DFT results

Calculations on monoclinic hafnium vanadium nitride (HfV₂N₃) (P2₁/m, No. 11) with PBEsol+DMFT yield a largest persistent d-electron local moment in the paramagnet of 0.546 Bohr magnetons, a largest equal-time local magnetic moment of any d shell of 1.818 Bohr magnetons and a quasiparticle mass renormalization of 1.606.

Calculations on LiFeHfZrO6 (R3) with PBEsol+DMFT yield a largest persistent d-electron local moment in the paramagnet of 4.716 Bohr magnetons and a largest equal-time local magnetic moment of any d shell of 4.743 Bohr magnetons.

With PBEsol+DMFT, we obtain for TaVIr2 (I4/mmm) a largest persistent d-electron local moment in the paramagnet of 0.571 Bohr magnetons, a largest equal-time local magnetic moment of any d shell of 1.946 Bohr magnetons and a quasiparticle mass renormalization of 1.328.

Calculations on monoclinic Fe-Co-Pd compound Fe₁₀CoPd (C2/m, No. 12) (uniaxial strain ε = -2% along [010]) with PBEsol+DMFT yield a largest persistent d-electron local moment in the paramagnet of 2.341 Bohr magnetons and a largest equal-time local magnetic moment of any d shell of 2.640 Bohr magnetons.

With PBEsol+DMFT, we obtain for RhPd2Pt2 (C2/m) (on the lattice of RhNi2Pt2) a largest persistent d-electron local moment in the paramagnet of 0.224 Bohr magnetons, a largest equal-time local magnetic moment of any d shell of 1.260 Bohr magnetons and a quasiparticle mass renormalization of 1.127.

With PBEsol+DMFT, we obtain for tetragonal lithium molybdenum telluride (Li₂MoTe₄) (I4̄2m, No. 121) (pressurized to 1 GPa) a largest persistent d-electron local moment in the paramagnet of 0.000 Bohr magnetons and a largest equal-time local magnetic moment of any d shell of 1.779 Bohr magnetons.

Calculations on Ta5Mn (Cmmm) with PBEsol+DMFT yield a largest persistent d-electron local moment in the paramagnet of 0.229 Bohr magnetons, a largest equal-time local magnetic moment of any d shell of 1.919 Bohr magnetons and a quasiparticle mass renormalization of 1.068.

Calculations on trigonal indium cadmium titanium chloride (InCdTiCl₆) (P312, No. 149) with PBEsol+DMFT yield a largest persistent d-electron local moment in the paramagnet of 0.990 Bohr magnetons and a largest equal-time local magnetic moment of any d shell of 1.397 Bohr magnetons.

Calculations on tetragonal copper chromium selenide (Cu₂CrSe₄) (I4̄2m, No. 121) (uniaxial strain ε = +1% along [001]) with PBEsol+DMFT yield a largest persistent d-electron local moment in the paramagnet of 0.097 Bohr magnetons, a largest equal-time local magnetic moment of any d shell of 1.915 Bohr magnetons and a quasiparticle mass renormalization of 1.093.

Calculations on HfV2C2 (R-3m) (+3% uniaxial strain along [11-20]) with PBEsol+DMFT yield a largest persistent d-electron local moment in the paramagnet of 0.142 Bohr magnetons, a largest equal-time local magnetic moment of any d shell of 1.765 Bohr magnetons and a quasiparticle mass renormalization of 1.204.

With PBEsol+DMFT, we obtain for Mn2Ge (P63/mmc) (+2.25% biaxial strain in the (0001) plane, other dimensions held) a largest persistent d-electron local moment in the paramagnet of 2.846 Bohr magnetons and a largest equal-time local magnetic moment of any d shell of 3.171 Bohr magnetons.

Calculations on orthorhombic V-Au compound VAu₂ (Cmcm, No. 63) (uniaxial strain ε = -4.5% along [100]) with PBEsol+DMFT yield a largest persistent d-electron local moment in the paramagnet of 2.072 Bohr magnetons and a largest equal-time local magnetic moment of any d shell of 2.664 Bohr magnetons.

Calculations on monoclinic barium titanium aluminum oxide (BaTi₂AlO₆) (Cm, No. 8) (uniaxial strain ε = +2% along [001]) with PBEsol+DMFT yield a largest persistent d-electron local moment in the paramagnet of 0.985 Bohr magnetons and a largest equal-time local magnetic moment of any d shell of 1.380 Bohr magnetons.

Calculations on hexagonal Ti-Ir-Cu-Al compound Ti₃IrCu₂Al₃ (P6̄2m, No. 189) (pressurized to 12 GPa) with PBEsol+DMFT yield a largest persistent d-electron local moment in the paramagnet of 0.184 Bohr magnetons, a largest equal-time local magnetic moment of any d shell of 1.625 Bohr magnetons and a quasiparticle mass renormalization of 1.155.

Calculations on tetragonal Mn-Ni-Ga compound MnNi₂Ga₃ (P4/mmm, No. 123) (cell parameters taken from MnNi₂Al₃) with PBEsol+DMFT yield a largest persistent d-electron local moment in the paramagnet of 2.773 Bohr magnetons and a largest equal-time local magnetic moment of any d shell of 3.133 Bohr magnetons.

With PBEsol+DMFT, we obtain for tetragonal cesium rhodium bromide (Cs₂RhBr₅) (P4/mmm, No. 123) a largest persistent d-electron local moment in the paramagnet of 0.329 Bohr magnetons, a largest equal-time local magnetic moment of any d shell of 1.193 Bohr magnetons and a quasiparticle mass renormalization of 1.330.

With PBEsol+DMFT, we obtain for tetragonal La-Mn-In compound LaMnIn₅ (P4/mmm, No. 123) (+0.5% (100) biaxial strain) a largest persistent d-electron local moment in the paramagnet of 2.939 Bohr magnetons and a largest equal-time local magnetic moment of any d shell of 3.212 Bohr magnetons.

With PBEsol+DMFT, we obtain for tetragonal Fe-Co-Ag-Ga compound FeCo₄AgGa₂ (P4/mmm, No. 123) (cell parameters taken from FeRh₄AgGa₂) a largest persistent d-electron local moment in the paramagnet of 2.605 Bohr magnetons and a largest equal-time local magnetic moment of any d shell of 2.802 Bohr magnetons.

With PBEsol+DMFT, we obtain for Mn3AgAl4 (Pmmm) (on the lattice of Mn3CuAl4) a largest persistent d-electron local moment in the paramagnet of 1.595 Bohr magnetons, a largest equal-time local magnetic moment of any d shell of 2.345 Bohr magnetons and a quasiparticle mass renormalization of 3.075.

With PBEsol+DMFT, we obtain for rhombohedral Co-In-Ni compound Co₅In₂Ni (R3m, No. 160) (+1% (101̄0) biaxial strain) a largest persistent d-electron local moment in the paramagnet of 1.212 Bohr magnetons, a largest equal-time local magnetic moment of any d shell of 1.752 Bohr magnetons and a quasiparticle mass renormalization of 2.786.

With PBEsol+DMFT, we obtain for tetragonal hafnium nickel sulfide (HfNi₄S₄) (I4̄2m, No. 121) (+1% biaxial (110) strain at constant perpendicular cell length) a largest persistent d-electron local moment in the paramagnet of 0.666 Bohr magnetons, a largest equal-time local magnetic moment of any d shell of 1.060 Bohr magnetons and a quasiparticle mass renormalization of 4.216.

Calculations on Cr2FeGaN (P4/mmm) (+2.4% biaxial strain in the (001) plane) with PBEsol+DMFT yield a largest persistent d-electron local moment in the paramagnet of 1.163 Bohr magnetons and a largest equal-time local magnetic moment of any d shell of 2.265 Bohr magnetons.

Calculations on CuPtCo2O4 (P2/c) with PBEsol+DMFT yield a largest persistent d-electron local moment in the paramagnet of 0.038 Bohr magnetons, a largest equal-time local magnetic moment of any d shell of 1.047 Bohr magnetons and a quasiparticle mass renormalization of 1.033.

With PBEsol+DMFT, we obtain for monoclinic titanium manganese sulfide (TiMn₂S₆) (C2/m, No. 12) (pressurized to 1 GPa) a largest persistent d-electron local moment in the paramagnet of 2.743 Bohr magnetons and a largest equal-time local magnetic moment of any d shell of 3.048 Bohr magnetons.

Calculations on monoclinic Ni-Co-Cu-Sn compound NiCo₂CuSn₄ (C2/m, No. 12) (cell parameters taken from NiAu₂CuSn₄) with PBEsol+DMFT yield a largest persistent d-electron local moment in the paramagnet of 0.359 Bohr magnetons, a largest equal-time local magnetic moment of any d shell of 1.454 Bohr magnetons and a quasiparticle mass renormalization of 1.472.

Calculations on cubic Mn-Pd-Li compound MnPd₂Li (Fm3̄m, No. 225) (cell parameters taken from MnPd₂Ga) with PBEsol+DMFT yield a largest persistent d-electron local moment in the paramagnet of 4.052 Bohr magnetons and a largest equal-time local magnetic moment of any d shell of 4.125 Bohr magnetons.

With PBEsol+DMFT, we obtain for orthorhombic LiMoPO (Pmma, No. 51) (+2.4% biaxial (100) strain at constant perpendicular cell length) a largest persistent d-electron local moment in the paramagnet of 0.701 Bohr magnetons, a largest equal-time local magnetic moment of any d shell of 1.868 Bohr magnetons and a quasiparticle mass renormalization of 1.672.

With PBEsol+DMFT, we obtain for Co2Pt3Ni2 (I4mm) (-1.2% uniaxial strain along [110]) a largest persistent d-electron local moment in the paramagnet of 1.431 Bohr magnetons, a largest equal-time local magnetic moment of any d shell of 1.835 Bohr magnetons and a quasiparticle mass renormalization of 2.861.

Calculations on HfZr3TiO10 (R3m) with PBEsol+DMFT yield a largest persistent d-electron local moment in the paramagnet of 0.025 Bohr magnetons and a largest equal-time local magnetic moment of any d shell of 1.141 Bohr magnetons.

With PBEsol+DMFT, we obtain for orthorhombic ordered Sr₀.₅Ca₀.₅PdO₃ (Amm2, No. 38) a largest persistent d-electron local moment in the paramagnet of 0.021 Bohr magnetons and a largest equal-time local magnetic moment of any d shell of 1.117 Bohr magnetons.

With PBEsol+DMFT, we obtain for tetragonal Mg-Rh-Zn compound Mg₅RhZn (P4/mmm, No. 123) a largest persistent d-electron local moment in the paramagnet of 0.026 Bohr magnetons, a largest equal-time local magnetic moment of any d shell of 0.837 Bohr magnetons and a quasiparticle mass renormalization of 1.012.

Calculations on tetragonal iron nickel arsenide (FeNi₅As) (P4/mmm, No. 123) (pressurized to 2.5 GPa) with PBEsol+DMFT yield a largest persistent d-electron local moment in the paramagnet of 2.680 Bohr magnetons and a largest equal-time local magnetic moment of any d shell of 2.853 Bohr magnetons.